According to RPBE on rescaled r²SCAN geometries, Clᵢ in tantalum disilicide (P6₂22) (in 1 bar HCl + 1 bar H₂, provided no compound precipitates) (remark: not checked against measurements) has a log10 of the solubility in Cl atoms per host atom (100 °C) of -107.7, a log10 of the solubility in Cl atoms per host atom (400 °C) of -61.9 and a log10 of the solubility in Cl atoms per host atom (800 °C) of -40.6.
At the r²SCAN+rVV10 on rescaled r²SCAN geometries level, Clᵢ in tantalum diboride (P6/mmm) (in 1 bar HCl + 1 bar H₂, provided no compound precipitates) (remark: not checked against measurements; the real crystal is probably full of vacancies, unlike this ideal one; the small cell strains the interstitial, raising its energy) shows a log10 of the solubility in Cl atoms per host atom (100 °C) of -168.1, a log10 of the solubility in Cl atoms per host atom (400 °C) of -95.7 and a log10 of the solubility in Cl atoms per host atom (800 °C) of -62.0.
At the DFT (r2SCAN) level, Clᵢ in vanadium (Im3̄m) (at 1 bar Cl₂, assuming no compound formation) (remark: not checked against measurements; run without spin, though r2SCAN would give the crystal moments) shows a log10 of the solubility in Cl atoms per host atom (100 °C) of -15.1, a log10 of the solubility in Cl atoms per host atom (400 °C) of -10.4 and a log10 of the solubility in Cl atoms per host atom (800 °C) of -8.2.